Mo₃RbSe₃ (space group P6₃/m, No. 176), (0001) facet, film thickness 8.9 Å
functional: DFT-HSE06
ionisation energy: 4.72 eV

Al₂MgSe₄ (space group R3̄m, No. 166), atomically thin sheet, layer count 1
functional: HLE17
ionisation energy: 6.38 eV

ZrCu₂S₃ (space group C2/m, No. 12), (001) facet, film thickness 6.4 Å
functional: BEEF-vdW
ionisation energy: 4.83 eV

KCN (space group Cc), (010) surface, 4.4 Å film
functional: DFT-PBEsol
ionisation energy: 6.52 eV

Ga5As2Sb3 (space group I-4m2), (100) surface, 4.2 Å film
functional: DFT-r2SCAN
ionisation energy: 4.93 eV

Sn₂HfS₃Se₃, neutral Sn-on-Se antisite (Sn_Se) (next to 2 Hf and 1 Sn) in a sheet, 27-atom host supercell
functional: HISS
remark: doubtful
ionisation energy: 5.56 eV

Si₇C (space group I4̄2m, No. 121), (100) facet, film thickness 10.3 Å
functional: DFT-HSE06
ionisation energy: 5.03 eV

B2 potassium fluoride, (110) facet, film thickness 13.5 Å
functional: HLE17
ionisation energy: 7.08 eV
experiment: KF (Fm-3m): ionisation energy = 10.44 eV (photoelectric threshold)